First-principles data

Within DFT-PBEsol, a neutral Al vacancy (site 4 of 4) in InAl2N3 (P3m1) (36-atom cell) is found to have a mean outward shift of the defect site's first shell of neighbours of 0.329 Å and a largest shift of a host atom of 0.358 Å.
A neutral V_In center (next to 4 P) in trigonal In3P2As (P3m1) (supercell of 24 atoms) was studied in DFT-PBEsol, where its mean outward shift of the defect site's first shell of neighbours equals -0.225 Å and its largest shift of a host atom equals 0.306 Å.
A neutral Al_Ga center (site 1 of 2) in monoclinic GaAlAs2 (Cm) (supercell of 32 atoms) was studied in DFT-r2SCAN, where its mean outward shift of the defect site's first shell of neighbours equals -0.004 Å and its largest shift of a host atom equals 0.006 Å.
Within DFT-PBE, a neutral V_Ta center in cubic TiTaRu2 (Fm-3m) (supercell of 32 atoms) is found to have a mean outward shift of the defect site's first shell of neighbours of 0.006 Å and a largest shift of a host atom of 0.106 Å.